Task: estimate the PBE result for a freestanding sheet of Cr1 Se8 Ta3.
Answer: calculated band gap 0.00 eV

Task: estimate the HSE06@PBE result for a freestanding sheet of triclinic Pd1 Pt1 S2 Se2 (P$\bar{1}$, no. 2) (2 layers).
Answer: electron affinity 4.10 eV

Task: estimate the r2SCAN result for a S$_{O}$ center (site 2 of 4) in monoclinic Hf1 O8 Ti1 Zr2 (P2, no. 3) (1 in 32) (remark: doubtful).
Answer: substitution energy 4.45 eV

Q: What does PBEsol give for a neutral V$_{Ti}$ center (site 3 of 3) in monoclinic Hf1 N6 Ti5 (P2/m, no. 10) (24-atom cell)?
A: The density of states within about 0.4 eV of the Fermi level is 0.352 states/eV per atom.

Q: What does PBEsol give for a Ti$_{In}$ center (site 4 of 6) in monoclinic Al1 In6 P3 Sb4 (Cm, no. 8) (1 in 18)?
A: The calculated gap between filled and empty levels is 0.000 eV.

Q: What does AM05 give for tetragonal ordered LiMg$_{0.5}$Hg$_{0.5}$ (P4/mmm, no. 123) (remark: doubtful: the cell and its end members may not have kept one structure)?
A: The energy of mixing from LiHg and LiMg in the Pm-3m structure is -36.94 meV/atom.

Task: estimate the r2SCAN result for the (100) surface of Sc3InN4 (I4/mmm) (6.8 Å film).
Answer: ionization energy 4.08 eV

Q: What does HSE06@PBE give for PbSb2O6-type strontium metaantimonate?
A: The calculated smallest direct gap is 4.878 eV.

Task: estimate the HSE06@PBE result for the (11-20) surface of BaCa2Sb2 (P-3m1) (5.1 Å film).
Answer: ionization energy 3.95 eV

Q: What does RPBE give for rutile tin dioxide (P4$_2$/mnm, no. 136)?
A: The formation energy is -1.31 eV per atom.
In experiments on it, the formation enthalpy is -580.7 kJ/mol (tetragonal, 298 K).

Q: What does PBEsol give for the (11-20) surface of NaMoSO (R3m) (6.1 Å film)?
A: The density of states within about 0.2 eV of the Fermi level is 0.241 states/eV per atom.

Task: estimate the LDA (VWN) result for hexagonal C6 Nb2 Ta3 W1 (P$\bar{6}$2m, no. 189) (remark: doubtful: it includes the strain energy of another functional's geometry).
Answer: energy of mixing from TaNbC2 and TaWC2 in the P-6m2 structure 13.38 meV/atom

Q: What does PBE give for In substituting for Cd (site 4 of 5) in Cd5STe4 (Cm) (1 in 15)?
A: The lattice constant a is 7.968 Å, the lattice constant b is 4.599 Å, the lattice constant c is 19.02 Å, the mean distance from the doped site to its 4 nearest neighbours is 2.927 Å and the change in volume per atom is 1.225 %.

Task: estimate the revPBE result for trigonal Mo2 Nb1 (0001) (P$\bar{3}$m1, no. 164) (14.0 Å film).
Answer: work function 3.75 eV

Q: What does LDA give for the (010) surface of WP2 (Cmc21) (16.7 Å film)?
A: The work function is 5.13 eV.

Q: What does PBE0@PBE give for hexagonal tungsten trioxide (P6/mmm, no. 191)?
A: The calculated smallest direct gap is 3.570 eV.
Experimentally, WO3 (P21/c) has a smallest direct gap of 3.5 eV (direct optical gap, photoelectrochemical).